According to transition-state theory on HSE06-D3(BJ)//r2SCAN+rVV10, the reaction O-H* + MoCl5 → O-MoCl4* + HCl at a full inhibitor layer of trimethoxy(propyl)silane (bound by Si(nPr)(OMe)3 + H* → SiC5H13O2* + CH4O; 2.5 per nm²) on a-HfO₂ (6.7 OH/nm²) (cell footprint 1.19 nm², gas pressure set to 10 Pa) (remark: not checked against measurements; from a constrained structure, not a true saddle; its electronic state is in doubt; one patch of a glass that a learned potential made; other bonds change too; the true top may be higher; with estimated vibrations) has a log10 of the net rate per site in s⁻¹, ignoring competing reactions (250 °C) of -12.3, a log10 of the net rate per site in s⁻¹, ignoring competing reactions (400 °C) of -10.0 and a log10 of the net rate per site in s⁻¹, ignoring competing reactions (550 °C) of -8.5.
According to rev-vdW-DF2//r2SCAN+rVV10, the reaction Si(OH)(OtBu)3 → Si(OtBu)3* + OH* (Si(OH)(OtBu)3 = tris(tert-butoxy)(hydroxy)silane) at a full inhibitor layer of aniline (bound by aniline → C6H6N* + ½ H2; 2.6 per nm²) on bare Mo(110) (1.54 nm² cell) (remark: not checked against measurements; a product has no bond to the surface, and might desorb; other bonds change too; the inhibitors move aside, over an unknown barrier) has a reaction energy (from the separated reactants to the adsorbed products) of 0.70 eV.
At the transition-state theory on HSE06-D3(BJ)//r2SCAN+rVV10 level, the reaction O-H* + Ru(tmm)(CO)3 → O-Ru(CO)3(tmm·H)* (Ru(tmm)(CO)3 = tricarbonyl(trimethylenemethane)ruthenium) at a full inhibitor layer of ethanol (bound by EtOH + OH* → C2H5O* + H2O; 3.4 per nm²) on Mo native oxide, modeled as a-MoO₃ with 4.1 OH/nm² (cell footprint 1.46 nm², gas pressure set to 10 Pa) (remark: not checked against measurements; from a constrained structure, not a true saddle; one patch of a glass that a learned potential made; the product can fall back, so it assumes a further step that takes 1 s; with estimated vibrations) shows a log10 of the net rate per site in s⁻¹, ignoring competing reactions (150 °C) of -2.7, a log10 of the net rate per site in s⁻¹, ignoring competing reactions (250 °C) of -4.5 and a log10 of the net rate per site in s⁻¹, ignoring competing reactions (350 °C) of -5.9.
At the r2SCAN+rVV10 level, HfCl4 adsorbed on a full inhibitor layer of phenylphosphonic acid (bound by PhPO3H2 → PC6H6O3* + ½ H2; 2.0 per nm²) on pristine W(110) (1.48 nm² supercell) shows a shortest distance from the molecule's Cl to an inhibitor's H of 2.50 Å, a shortest distance from the molecule's Hf to an inhibitor's O of 2.25 Å, a height of the precursor's Hf above the undisturbed layer's top heavy atom of 0.5 Å and a net Bader charge of the adsorbed molecule of -0.09 e.
At the transition-state theory on optB88-vdW//r2SCAN+rVV10 level, bis(ethylcyclopentadienyl)ruthenium adsorbed on a full inhibitor layer of butylsilane (bound by SiH3(nBu) → SiC4H10* + H2; 6.3 per nm²), less one molecule per cell, on bare Ru(0001) (1.57 nm² cell, gas at 10 Pa) (remark: not checked against measurements; the reference layer relaxed to a lower form; with estimated vibrations) shows a log10 of the equilibrium fractional coverage by the intact molecule, ignoring reactions (250 °C) of -6.8.
According to r2SCAN+rVV10, tetrakis(dimethylamido)hafnium adsorbed on a full inhibitor layer of (dimethylamino)trimethylsilane (bound by SiMe3(NMe2) + H* → SiC3H9* + C2H7N; 2.8 per nm²), less one molecule per cell, on native oxide of Co metal (wurtzite CoO(0001) model, 5.7 bridging OH groups per nm²) (1.40 nm² supercell) has a shortest distance from the molecule's N to the surface's H of 2.09 Å, a shortest distance from the molecule's Hf to the surface's O of 2.19 Å, a height of the precursor's Hf above the undisturbed layer's top heavy atom of 0.2 Å and a net Bader charge of the adsorbed molecule of -0.05 e.
According to rev-vdW-DF2//r2SCAN+rVV10, the reaction Mo(PhEt)(PhEt·H)* + H2 → MoH(PhEt)(PhEt·H)* + H* (with that H on an atom that held the fragment) on amorphous TiO₂ carrying chemisorbed O-Mo(PhEt)(PhEt·H)* (from Mo(PhEt)2 + O-H*, H added to one PhEt), 4.1 OH per nm² (1.46 nm² supercell) (remark: not checked against measurements; a lower path may exist; one patch of a glass that a learned potential made; the precursor's own reaction is doubtful) has an activation barrier (from the adsorbed state) of 1.33 eV and a transition-state energy (relative to the separated reactants) of 1.23 eV.
According to transition-state theory on HSE06-D3(BJ)//r2SCAN+rVV10, the reaction [C4H9S]* + Ru(tmm)(CO)3 → [C4H9S]Ru(tmm)(CO)2* + CO (Ru(tmm)(CO)3 = tricarbonyl(trimethylenemethane)ruthenium) at a full inhibitor layer of butanethiol (bound by BuSH → C4H9S* + H*; 0.7 per nm²) on dried amorphous SiO₂ surface exposing strained Si sites (free OH density 1.4 nm⁻²) (cell footprint 1.45 nm², gas pressure set to 10 Pa) (remark: not checked against measurements; an unconfirmed saddle; one patch of a glass that a learned potential made; the slab has a lower form; with estimated vibrations) has a log10 of the net rate per site in s⁻¹, ignoring competing reactions (150 °C) of -14.7, a log10 of the net rate per site in s⁻¹, ignoring competing reactions (250 °C) of -12.1 and a log10 of the net rate per site in s⁻¹, ignoring competing reactions (350 °C) of -10.3.
At the rev-vdW-DF2//r2SCAN+rVV10 level, the reaction Ru(EtCp)(NC4H4) → Ru(EtCp)* + NC4H4* (Ru(EtCp)(NC4H4) = (ethylcyclopentadienyl)(pyrrolyl)ruthenium) at a full inhibitor layer of aniline (bound by aniline → C6H6N* + ½ H2; 5.4 per nm²), less one molecule per cell, on pristine Cu(111) (1.48 nm² supercell) (remark: not checked against measurements; a higher saddle may lie on the way; a surface atom is drawn up, over an unknown barrier; from a constrained structure, not a true saddle) shows a transition-state energy (relative to the separated reactants) of 2.41 eV, an activation barrier (from the adsorbed state) of 2.95 eV and a shift of the transition-state energy by the inhibitor (inhibited less uninhibited surface, each at its best site) of 2.36 eV.
At the transition-state theory on r2SCAN+rVV10 level, the reaction Ru(tmm)(CO)3 → Ru(tmm)(CO)2* + CO* (Ru(tmm)(CO)3 = tricarbonyl(trimethylenemethane)ruthenium) at a full inhibitor layer of pinacolborane (bound by HBpin → HBpin*; 2.2 per nm²), less one molecule per cell, on clean TiN(100) (cell footprint 1.78 nm², gas pressure set to 10 Pa) (remark: not checked against measurements; an unconfirmed saddle; its electronic state is in doubt; the inhibitors move aside, over an unknown barrier; the product can fall back, so it assumes a further step that takes 1 s; with estimated vibrations) shows a log10 of the net rate per site in s⁻¹, ignoring competing reactions (150 °C) of 4.2, a log10 of the net rate per site in s⁻¹, ignoring competing reactions (250 °C) of 1.9 and a log10 of the net rate per site in s⁻¹, ignoring competing reactions (350 °C) of -0.6.
According to transition-state theory on optB88-vdW//r2SCAN+rVV10, the reaction Hf(NEtMe)4 → C12H31HfN4* + H* (by C-H scission; Hf(NEtMe)4 = tetrakis(ethylmethylamido)hafnium) on amorphous-like RuO₂ layer on Ru(0001) with 3.8 surface OH per nm² (modelling Ru's native oxide) (cell footprint 1.57 nm², gas pressure set to 10 Pa) (remark: r2SCAN+rVV10 missed its lab check on sticking probabilities; a lower, reacted state exists; a structure isn't fully relaxed; includes a change of the surface's moments; includes a rearrangement of the surface; its electronic state is in doubt; one patch of a glass that a learned potential made) has a log10 of the rate constant of the reaction from the adsorbed state in s⁻¹ (250 °C) of 12.1.
According to r2SCAN+rVV10, the reaction N-H* + Rh(acac)3 → N-Rh(acac)2* + Hacac (Rh(acac)3 = tris(acetylacetonato)rhodium) on amorphous Si3N4 with 4.3 NH2 and 4.3 NH per nm² (2.33 nm² cell) (remark: not checked against measurements; its edge-sharing tetrahedra may be unusually reactive; one patch of a glass that a learned potential made; the slab has a lower form) has a reaction energy (from the separated reactants to the adsorbed products) of -0.13 eV, a reaction energy (from the separated reactants to the separated products) of 1.22 eV and a desorption energy of the gaseous product of 1.35 eV.
At the HSE06-D3(BJ)//r2SCAN+rVV10 level, the reaction Si-H* + Si3H8 → Si-SiH2(SiH3)* + SiH4 on Si(110):H with one Si–H bond per top-layer atom (1.25 nm² supercell) (remark: not checked against measurements) shows a reaction energy (from the separated reactants to the adsorbed products) of -0.65 eV, a reaction energy (from the separated reactants to the separated products) of -0.40 eV and a desorption energy of the gaseous product of 0.25 eV.
At the transition-state theory on rev-vdW-DF2//r2SCAN+rVV10 level, the reaction RuEt(CO)2* + H2 → RuH(CO)2* + C2H6 on amorphous Al2O3 with 7.2 OH per nm², carrying the product of O-H* + RuCpEt(CO)2 → O-RuEt(CO)2* + CpH (cell footprint 1.11 nm², gas pressure set to 10 Pa) (remark: not checked against measurements; a higher saddle may lie on the way; one patch of a glass that a learned potential made; the precursor's own reaction is doubtful; the slab has a lower form) shows a Arrhenius activation energy of the reaction from the adsorbed state (250 °C) of 0.64 eV, a log10 of the rate constant of the reaction from the adsorbed state in s⁻¹ (250 °C) of 3.7, a log10 of the reverse rate constant in s⁻¹ (250 °C) of 3.3 and a log10 of the reaction probability per collision (250 °C) of -9.0.
At the r2SCAN+rVV10 level, the reaction Ru(chd)(CO)3 → Ru(chd)(CO)2* + CO* (Ru(chd)(CO)3 = tricarbonyl(1,3-cyclohexadiene)ruthenium) on bare cubic TaN(100), distorted (1.54 nm² cell) (remark: a structure isn't fully relaxed; the ideal slab's distortion is peculiar to this cell; the saddle may be that of another motion) shows a Ru-C distance at the transition state (a bond that the reaction breaks) of 3.41 Å and a lower bound on the transition state's imaginary frequency of 22 cm-1.